Simulation summary

r2SCAN+rVV10 gives C4HClN2S2 [P21/c] a ΔE(VB1–VB2) of 0.00 eV.

r2SCAN+rVV10 predicts that monoclinic C3H3O3N2Br [P21/m] has a ΔE(VB1–VB2) of 0.38 eV.

r2SCAN meta-GGA predicts that rhombohedral Ca1 Hf1 La2 O6 [R3] has a ΔE(VB1–VB2) of 0.05 eV.

r2SCAN meta-GGA predicts that triclinic Ca2 O10 Si2 Sn1 Ti1 [P-1] has a ΔE(VB1–VB2) of 0.10 eV.

r2SCAN meta-GGA gives La5O4(TeO3)2Cl3 [C2/m] a ΔE(VB1–VB2) of 0.06 eV.

r2SCAN+rVV10 predicts that monoclinic Cl1 F6 O2 Sb1 [P2/c] has a ΔE(VB1–VB2) of 0.00 eV.

r2SCAN meta-GGA gives rhombohedral Ba2 Cl1 Cu1 O2 [R-3m] a ΔE(VB1–VB2) of 0.01 eV.

r2SCAN meta-GGA gives TlSe-type KInS2 a ΔE(VB1–VB2) of 0.00 eV.